KFeCl3 (space group Pnma) by r2SCAN+U → mean vibrational wavenumber of the K sublattice 108 cm-1, mean vibrational wavenumber of the Fe sublattice 152 cm-1, mean vibrational wavenumber of the Cl sublattice 162 cm-1
Cs2NiFeC6N6 (space group Fm-3m) by r²SCAN → mean vibrational wavenumber of the Cs sublattice 44 cm-1, mean vibrational wavenumber of the Ni sublattice 207 cm-1, mean vibrational wavenumber of the Fe sublattice 360 cm-1, mean vibrational wavenumber of the C sublattice 739 cm-1, mean vibrational wavenumber of the N sublattice 563 cm-1
A-site-ordered perovskite Fe4Cu3DyO12 by r2SCAN+U → mean vibrational wavenumber of the Dy sublattice 90 cm-1, mean vibrational wavenumber of the Cu sublattice 270 cm-1, mean vibrational wavenumber of the Fe sublattice 254 cm-1, mean vibrational wavenumber of the O sublattice 443 cm-1
KSrPS4 (space group Pnma) by r2SCAN+rVV10 → mean vibrational wavenumber of the K sublattice 91 cm-1, mean vibrational wavenumber of the Sr sublattice 107 cm-1, mean vibrational wavenumber of the P sublattice 415 cm-1, mean vibrational wavenumber of the S sublattice 230 cm-1
WCu6SiS8 (space group P6_3mc) by r²SCAN → mean vibrational wavenumber of the Cu sublattice 131 cm-1, mean vibrational wavenumber of the W sublattice 168 cm-1, mean vibrational wavenumber of the Si sublattice 371 cm-1, mean vibrational wavenumber of the S sublattice 285 cm-1
PtZnF6 (space group P-31c) by r²SCAN → mean vibrational wavenumber of the Zn sublattice 186 cm-1, mean vibrational wavenumber of the Pt sublattice 197 cm-1, mean vibrational wavenumber of the F sublattice 337 cm-1
VUSe3 (space group Pnma) by r²SCAN → mean vibrational wavenumber of the U sublattice 82 cm-1, mean vibrational wavenumber of the V sublattice 188 cm-1, mean vibrational wavenumber of the Se sublattice 146 cm-1
half-Heusler LuPtSb (space group F-43m) by r²SCAN → mean vibrational wavenumber of the Lu sublattice 118 cm-1, mean vibrational wavenumber of the Pt sublattice 100 cm-1, mean vibrational wavenumber of the Sb sublattice 138 cm-1